First-principles data

* dimer-reconstructed Si(100)-(2×1) surface with each dimer atom capped by one H, etch step F2(g) → 2 F (together on a further Si), with the surface's Si-Si and Si-H parted, and Si-H formed (the first reaction of F2 near the Si-Si dimer bond of (*Si)2(*SiH)SiF), 1.18 nm² surface cell: transition-state theory on RPBE//r2SCAN+rVV10 (remark: r2SCAN+rVV10 missed its lab check on barriers; another bond may react more easily; the saddle may be that of another motion) log10 of the gas-surface reaction rate per open site in s⁻¹ at 1 Torr and 25 °C, gas phase as the initial state 1.6, log10 of the gas-surface reaction rate per open site in s⁻¹ at 1 Torr and 250 °C, gas phase as the initial state 2.5, log10 of the gas-surface reaction rate per open site in s⁻¹ at 1 Torr and 600 °C, gas phase as the initial state 3.2
* WZ Al<sub>0.67</sub>Sc<sub>0.33</sub>N(0001) between (0001)-oriented ruthenium plates with no voltage across them, 8 cation planes thick, ordered alloy with zigzag chains of the rarer cation, hcp Ru strained to fit the film, abrupt single-domain model, with 1 N added for each outermost cation at its top interface, polarized toward the top interface, planes counted from the interface that the polarization points away from: r2SCAN+rVV10 (remark: not checked against measurements) layer-resolved density of states at E<sub>F</sub> for cation layer 1 0.026 per eV per cation, layer-resolved density of states at E<sub>F</sub> for cation layer 2 0.0028 per eV per cation, layer-resolved density of states at E<sub>F</sub> for cation layer 3 0.00033 per eV per cation, layer-resolved density of states at E<sub>F</sub> for cation layer 4 5.3e-05 per eV per cation, layer-resolved density of states at E<sub>F</sub> for cation layer 5 4.6e-05 per eV per cation, layer-resolved density of states at E<sub>F</sub> for cation layer 6 0.00027 per eV per cation
* adsorbate-free rutile SnO<sub>2</sub>(110), band of the Sn-O stretch of O bonded to Hf and two Sn (mixed with the skeletal bend at Hf bonded to three Cl and three O; skeletal bend at Sn bonded to six O; one mode per cell) at the reacting site after the step HfCl4 → HfCl3* + Cl*, cell area 1.3 nm²: DFT (PBEsol) (remark: not checked against measurements; the product may have lower forms; less sure, as it couples to atoms that were held) absolute IR intensity A per cell (E-field perpendicular to the surface) 28 km/mol
* elementary step Al(CH<sub>3</sub>CH(CH<sub>2</sub>)CH<sub>3</sub>)3I(ads) → Al(CH<sub>3</sub>CH(CH<sub>2</sub>)CH<sub>3</sub>)3(ads) + I(ads) on η2-CuAl(001) with Al/Cu termination, axes ordered b < c < a: harmonic transition-state theory on rev-vdW-DF2 (remark: this method missed its lab check on barriers) log10(k<sub>f</sub>/s⁻¹) at 200 °C 10.5, log10(k<sub>f</sub>/s⁻¹) at 300 °C 11.0, log10(k<sub>f</sub>/s⁻¹) at 400 °C 11.3
* first intermediate in the aqueous cleavage of the Ge-O bond of Ge(OH)F2-OSiH3 (a cluster model of SiGe's oxide) by HF with H3O⁺, 3 further explicit waters, etchant at 1 mol/L, its parts already together, associative path; at this point: adduct: B3LYP-D4/C-PCM interatomic distance r(Ge-O) for the bond to the departing group 1.789 Å
* adlayer of NH<sub>2</sub> on Al-terminated D023-ZrAl<sub>3</sub>(110), surface cell area 1.47 nm²: r2SCAN+rVV10//rev-vdW-DF2 (remark: not checked against measurements; the surface itself rearranges; at best metastable in rev-vdW-DF2; lies above a mixture of thinner and denser layers in rev-vdW-DF2; may be far too high, as forms that rebuild the surface were set aside) average formation energy per adsorbate at a coverage of 15.0 nm⁻², relative to gas-phase NH<sub>3</sub> and H<sub>2</sub> -0.44 eV
* amorphous As2Se3, reaction Se-Se + HF → Se-F + H-Se of one molecule with one Se-Se bond, at one 2.37 Å bond picked as typical, with the attacked Se bonded to 1 Se and 1 As, and the leaving Se to 1 Se and 1 As at an angle of 90° to the bond: r2SCAN on r2SCAN+rVV10 geometries (remark: barely checked against measurements; a learned potential made the glass; other bonds change too; probably about 0.2 eV too low, to judge by coupled cluster on molecules) E<sub>TS</sub> (vs. free gas + empty glass) 1.79 eV, ΔE‡ relative to the molecule's lowest minimum beside the bond 1.97 eV
* 11.6 HCl nm⁻² on initially bare hexagonal La<sub>2</sub>O<sub>3</sub>(0001), removal of one surface atom as LaCl3(g), 1.20 nm² surface cell: r2SCAN+rVV10 (remark: not checked against measurements; a rebuilt layer, which a real surface needn't reach; an upper bound) lowest removal energy found among the sites, with any ligands supplied by the surface 4.71 eV